First-principles data

At the r²SCAN ΔSCF on r²SCAN+rVV10 geometries level, a surface Si atom (bonded to 3 N, and to C of the adsorbate; 0.2 Å below the adsorbate-free surface's top heavy atom) beside intact adsorbed RuCp2 on bare (0001) face of beta-Si3N4 (coverage 0.67 per nm²) (remark: its lab check passed, but had no case like this; the surface is metastable, as it has a lower form; partly dissociated, with a bond stretched by over 18%) shows a silicon 2p3/2 core-electron binding energy shift (ΔCEBE) from the same level in the substrate of -0.77 eV, an initial-state Si 2p3/2 chemical shift referenced to the substrate signal of -0.62 eV and a final-state component of the Si 2p3/2 CLS (referenced to the substrate line) of -0.15 eV.